Compound, Functional, Remark, Distance to the nearest Ru atom (at the easiest hop's saddle) [Å], Height above the clean surface's outermost atom (at the easiest hop's saddle) [Å], Bader charge (at the easiest hop's saddle) [e], Magnitude of its Hirshfeld spin moment (at the easiest hop's saddle) [μB]
a single Cu adatom on Ru(0001) with Cr in a quarter of its top layer, DFT-PBEsol, the added element's arrangement is assumed, 2.42, 1.97, 0.02, 0.00